Calculated properties

## rock-salt NiO
PBE0 results
static permittivity: 12
measured: static permittivity 11.8 (rocksalt)